r2SCAN gives the (110) surface of Y2Cu2In [P4/mbm] (ending in half a plane of In over Y) an outward relaxation of surface In atoms relative to the slab center of -0.22 Å.
r2SCAN predicts that the (1 0 0) face of A15 IrTi3 [Pm-3n] (top layer a half-occupied layer of Ti2Ir, then Ti) has an outward relaxation of surface Ti atoms relative to the slab center of -0.28 Å and an outward relaxation of surface Ir atoms relative to the slab center of -0.30 Å.
r2SCAN gives the (010) surface of TiGeSi [Fdd2] (ending in TiGeSi over TiGeSi) an outward relaxation of surface Ti atoms relative to the slab center of -0.05 Å, an outward relaxation of surface Ge atoms relative to the slab center of 0.10 Å and an outward relaxation of surface Si atoms relative to the slab center of -0.03 Å.
r2SCAN+rVV10 gives the (11-20) face of AlSbTeZn [R3m] (top layer AlSbTeZn, then AlSbTeZn) an outward relaxation of surface Zn atoms relative to the slab center of -0.55 Å, an outward relaxation of surface Sb atoms relative to the slab center of 0.33 Å, an outward relaxation of surface Al atoms relative to the slab center of -0.55 Å and an outward relaxation of surface Te atoms relative to the slab center of 0.12 Å.
r2SCAN+rVV10 gives the (1 0 1) face of TlSe-type In0.5Ga0.5Se [I4/mcm] (top layer Se, then InGa) an outward relaxation of surface Se atoms relative to the slab center of 0.22 Å.
r2SCAN predicts that the (10-14) face of NZP-type O24P6SrZr4 (top layer O, then ZrO) has an outward relaxation of surface O atoms relative to the slab center of -0.03 Å.
r2SCAN predicts that the (100) surface of CsAgF3 [I4/mcm] (ending in F over CsAgF) has an outward relaxation of surface F atoms relative to the slab center of -0.20 Å.
r2SCAN predicts that the (10-11) face of intermetallic Sc4Pd2CuGa [R-3m] (top layer a half-occupied layer of Cu, then Sc) has an outward relaxation of surface Cu atoms relative to the slab center of -0.31 Å.
r2SCAN+U predicts that the (001) surface of MnSnF4 [P-1] (ending in Sn over 2 F) has an outward relaxation of surface Sn atoms relative to the slab center of -0.23 Å.
r2SCAN predicts that the (0 0 1) face of SbSc2Se [Pmmn] (top layer Se, then 2 Sc) has an outward relaxation of surface Se atoms relative to the slab center of -0.11 Å.
r2SCAN+rVV10 predicts that the (0 0 1) face of stannite Cu2GeHgTe4 [I-42m] (top layer a half-occupied layer of Cu, then 2 Te) has an outward relaxation of surface Cu atoms relative to the slab center of -1.23 Å.
r2SCAN gives the (110) surface of La5Co2 [C2/c] (ending in La over Co) an outward relaxation of surface La atoms relative to the slab center of -0.21 Å.
r2SCAN gives the (10-11) surface of CaAu3Al7 [R-3c] (ending in half a plane of AuAl over Al) an outward relaxation of surface Au atoms relative to the slab center of -0.20 Å and an outward relaxation of surface Al atoms relative to the slab center of -0.23 Å.
r2SCAN gives the (1 0 1) face of YRu2Ge2 (yttrium ruthenium germanide) [I4/mmm] (top layer a half-occupied layer of Y, then Ru) an outward relaxation of surface Y atoms relative to the slab center of -0.45 Å.
r2SCAN+rVV10 predicts that the (0001) face of Bi6SiTe10 [R-3m] (top layer Te, then Bi, Te, Bi, Te, Te, Bi, Te and Si) has an outward relaxation of surface Te atoms relative to the slab center of 0.02 Å.
r2SCAN gives the (111) surface of ScRu3C [Pm-3m] (ending in half a plane of C over ScRu3) an outward relaxation of surface C atoms relative to the slab center of -0.18 Å.
r2SCAN+rVV10 gives the (001) surface of HfNBr [Pmmn] (ending in Br over Hf) an outward relaxation of surface Br atoms relative to the slab center of 0.01 Å.
r2SCAN gives the (10-12) face of hexagonal Laves phase Ir2Mg (top layer Mg, then 2 Ir, Mg and Ir) an outward relaxation of surface Mg atoms relative to the slab center of -0.32 Å.
r2SCAN gives the (001) surface of YSe2 [P21/c] (ending in YSe2 over YSe2) an outward relaxation of surface Y atoms relative to the slab center of -0.41 Å.
r2SCAN predicts that the (110) surface of ZnGeN2 [I-42d] (ending in N over ZnGe) has an outward relaxation of surface N atoms relative to the slab center of 0.09 Å.
r2SCAN+rVV10 gives the (1 1 1) face of intermetallic SrBi3 [Pm-3m] (top layer SrBi3, then SrBi3) an outward relaxation of surface Sr atoms relative to the slab center of -0.04 Å and an outward relaxation of surface Bi atoms relative to the slab center of -0.04 Å.
r2SCAN gives the (0 0 1) face of intermetallic Ti2CrRh [P4/mmm] (top layer a half-occupied layer of Rh, then Ti) an outward relaxation of surface Rh atoms relative to the slab center of -0.27 Å.
r2SCAN+rVV10 predicts that the (1 0 0) face of F8Ge2Hf [C2/m] (top layer Ge, then 3 F) has an outward relaxation of surface Ge atoms relative to the slab center of -0.05 Å.
r2SCAN predicts that the (103) surface of SrPd2Ge2 [I4/mmm] (ending in Pd over Ge) has an outward relaxation of surface Pd atoms relative to the slab center of -0.37 Å.